First-principles data

DFT (r2SCAN) predicts that a tungsten atom occupying a tantalum lattice site (W_{Ta}) (14-fold site) in Ta6MnAl6 (R-3m, no. 166) (1 of 24 replaced) (remark: not the ground state) has an electronic density of states near the Fermi level (within about 0.4 eV) of 0.539 states/eV per atom, a degree of spin polarisation around EF of -19.63 %, a net spin magnetisation per cell of 11.66 Bohr magnetons and a largest single-site spin moment (m_max) of 3.059 Bohr magnetons.
DFT-PBEsol gives a (010) slab of SbAlTe3 (P21/m, no. 11) (8.1 Å thick layer) a surface energy of 0.13 J m⁻².
DFT (r2SCAN) gives a sulfur atom occupying a fluorine lattice site (S_{F}) (site 1 of 2) in Ba2CdSe2F2 (P-4m2, no. 115) (1 of 8 replaced) a net spin magnetisation per cell of 1 Bohr magnetons and a largest single-site spin moment (m_max) of 0.346 Bohr magnetons.
DFT (LDA) gives the (100) surface of Sc4SbTe3 (I4/mmm) (14.5 Å film) (remark: doubtful: it includes the strain energy of another functional's geometry) a surface energy of 0.59 J m⁻².